1. bare a-InGaZnO4 surface, surface Zn atom (bonded to 3 O, and to Cl of the adsorbate; 1.6 Å below the adsorbate-free surface's top heavy atom; one of 2 alike) beside reacted MoO2Cl2 (split into ClMoO2 (on Ga and O) and Cl (on Zn)), coverage 0.86 per nm²: r²SCAN ΔSCF on r²SCAN+rVV10 geometries (remark: its lab check passed, but had no case like this; one small patch, and a learned potential made the glass; its calibration, in a metal, may not carry over; other products may be lower) zinc 2p3/2 ionisation energy referred to the adsorbate-free surface's vacuum level after calibration against a single measured line 1027.38 eV
2. hydroxylated (0001) surface of wurtzite ZnO with 5.6 bridging OH groups per nm², surface Zn atom (bonded to 3 O, and to Cl of the adsorbate; 1.3 Å below the adsorbate-free surface's top heavy atom; one of 2 alike) beside the adsorbed product of the step O-H* + HfCl4 → O-HfCl3* + HCl, coverage 0.92 per nm²: HSE06 ΔSCF on r²SCAN+rVV10 geometries (remark: its lab check passed, but had no case like this; the slab has an unscreened polarization field; the slab's own field lowers the top's lines by roughly 0.2 eV against the substrate's; its calibration, in a metal, may not carry over; the product may have lower forms) zinc 2p3/2 ionisation energy referred to the adsorbate-free surface's vacuum level after calibration against a single measured line 1024.41 eV